First-principles data

Cs2SrMgBi2 (space group No. 115) by GGA-PBEsol (remark: without LO-TO splitting) => highest zone-center phonon frequency 176 cm⁻¹
ScMoSnN (space group No. 186) by GGA-PBEsol (remark: without LO-TO splitting) => highest zone-center phonon frequency 588 cm⁻¹
ordered In0.2Ga0.6Al0.2N (space group No. 160), biaxially strained by +1.6% in the (0001) plane by GGA-PBEsol (remark: without LO-TO splitting) => highest zone-center phonon frequency 751 cm⁻¹
TaHfVN3 (space group P-6) by SevenNet-0 (machine-learned potential) (remark: without LO-TO splitting) => highest zone-center phonon frequency 575 cm⁻¹
ordered Cd0.5Mg0.5S (space group No. 123) by GGA-PBEsol (remark: without LO-TO splitting) => highest zone-center phonon frequency 274 cm⁻¹
RhGa2 (space group I4/mcm) by GGA-PBEsol (remark: without LO-TO splitting) => highest zone-center phonon frequency 283 cm⁻¹
Sr6Bi3IBr2 (space group No. 12), biaxially strained by +4.5% in the (001) plane by MACE-MPA-0 (machine-learned potential) (remark: without LO-TO splitting) => highest zone-center phonon frequency 112 cm⁻¹
B2 TiCo (space group No. 221), biaxially strained by +1% in the (110) plane by GGA-PBEsol (remark: without LO-TO splitting) => highest zone-center phonon frequency 235 cm⁻¹
AlSc3O6 (space group No. 146) by r2SCAN meta-GGA (remark: without LO-TO splitting) => highest zone-center phonon frequency 676 cm⁻¹
Mg4Hg2Se4TeS (space group No. 8) by PET-MAD-S 1.6 (machine-learned potential) (remark: without LO-TO splitting) => highest zone-center phonon frequency 335 cm⁻¹
rhombohedral Ba2BiSbO6, biaxially strained by +2% in the (0001) plane by r2SCAN meta-GGA (remark: without LO-TO splitting) => highest zone-center phonon frequency 657 cm⁻¹
ordered In0.2Al0.8As0.2Sb0.8 (space group No. 160), +1.5% axial strain in the [11-20] direction by CHGNet 0.3.0 (machine-learned potential) (remark: without LO-TO splitting) => highest zone-center phonon frequency 264 cm⁻¹
Cs2MoF5 (space group No. 123), biaxially strained by +0.75% in the (001) plane by r2SCAN meta-GGA (remark: not the ground state; without LO-TO splitting) => highest zone-center phonon frequency 501 cm⁻¹
PtIr2Si4 (space group No. 166), at 3 gigapascals by HSE06 hybrid DFT (remark: without LO-TO splitting) => highest zone-center phonon frequency 403 cm⁻¹
K2CdSnS4 (space group No. 121), at 6 gigapascals by r2SCAN meta-GGA (remark: without LO-TO splitting) => highest zone-center phonon frequency 379 cm⁻¹
ordered Hf0.5Ti0.5B2 (space group No. 71) by MACE-MPA-0 (machine-learned potential) (remark: without LO-TO splitting) => highest zone-center phonon frequency 794 cm⁻¹
ordered Sc0.6Al0.4N (space group No. 166) by HSE06 hybrid DFT (remark: without LO-TO splitting) => highest zone-center phonon frequency 776 cm⁻¹
RbAu3Si (space group No. 160), biaxially strained by +1% in the (11-20) plane by GGA-PBEsol (remark: without LO-TO splitting) => highest zone-center phonon frequency 303 cm⁻¹
MgPtRhIn (space group No. 216) by PET-OMAD-S (machine-learned potential) (remark: without LO-TO splitting) => highest zone-center phonon frequency 278 cm⁻¹
Li3ClI2 (space group No. 44) by GGA-PBEsol (remark: without LO-TO splitting) => highest zone-center phonon frequency 361 cm⁻¹
W2Nb (space group No. 63), biaxially strained by -2.4% in the (100) plane by r2SCAN meta-GGA (remark: without LO-TO splitting) => highest zone-center phonon frequency 278 cm⁻¹
V2MoCr (space group No. 225), +1.5% axial strain in the [110] direction by r2SCAN meta-GGA (remark: without LO-TO splitting) => highest zone-center phonon frequency 308 cm⁻¹
Ba2CuS3 (space group No. 71) by optB88-vdW (remark: without LO-TO splitting) => highest zone-center phonon frequency 284 cm⁻¹
Ag2InBSe4 (space group No. 82) by r2SCAN meta-GGA (remark: without LO-TO splitting) => highest zone-center phonon frequency 530 cm⁻¹
HgAlTeBr (space group P3m1) by GGA-PBEsol (remark: without LO-TO splitting) => highest zone-center phonon frequency 461 cm⁻¹
Na2Ga2OSe3 (space group No. 5) by HISS (remark: without LO-TO splitting) => highest zone-center phonon frequency 662 cm⁻¹
PdSbAs (space group No. 31) by r2SCAN meta-GGA (remark: without LO-TO splitting) => highest zone-center phonon frequency 223 cm⁻¹
CuInTe2 (copper indium ditelluride) (space group No. 122), under +3.6% shear between [110] and [001] by r2SCAN meta-GGA (remark: without LO-TO splitting) => highest zone-center phonon frequency 171 cm⁻¹
MgAl (space group No. 123) by AM05 (remark: without LO-TO splitting) => highest zone-center phonon frequency 288 cm⁻¹
TiMoSi2C4 (space group No. 156), at 4 gigapascals by PET-OMat-S (machine-learned potential) (remark: without LO-TO splitting) => highest zone-center phonon frequency 783 cm⁻¹
K6O2Se (space group No. 162) by HSE06 hybrid DFT (remark: without LO-TO splitting) => highest zone-center phonon frequency 298 cm⁻¹
InAg (space group No. 194) by HSE06 hybrid DFT (remark: without LO-TO splitting) => highest zone-center phonon frequency 166 cm⁻¹